{"compound": "MgCu2-type lanthanum dialuminide", "method": "DFT (r2SCAN)", "resistivity rise at 300 K [% per K]": 0.36, "resistivity at 77 K [μΩ cm]": 8.0, "resistivity of 8nm wire along best of three axes at 300 K [μΩ cm]": 73, "current weighted mean free path at 300 K [nm]": 4.1, "Drude lifetime at 300 K [fs]": 6.9, "electronic thermal conductivity by Wiedemann Franz at 300 K [W/(m K)]": 15}